Simulation summary

According to r2SCAN meta-GGA, RhPt [No. 12] has an energy of formation of -0.02 eV per atom. According to r2SCAN meta-GGA, Rb<sub>2</sub>KRhF<sub>6</sub> [No. 225] has an energy of formation of -2.63 eV per atom. According to r2SCAN meta-GGA, LaYSc<sub>2</sub>In<sub>4</sub> [No. 166] has an energy of formation of -0.53 eV per atom. According to r²SCAN+rVV10, Ca2SnTe3 [Immm] has an energy of formation of -1.35 eV per atom. At the r2SCAN meta-GGA level, RhIr [No. 12] shows an energy of formation of -0.03 eV per atom. According to r2SCAN meta-GGA, Nb<sub>4</sub>ZnGa [No. 124] has an energy of formation of -0.18 eV per atom. At the r2SCAN meta-GGA level, CsEuF3 [Pm-3m] shows an energy of formation of -3.58 eV per atom. According to r²SCAN+rVV10, In2NpBr4Cl2 [C2/m] has an energy of formation of -1.40 eV per atom.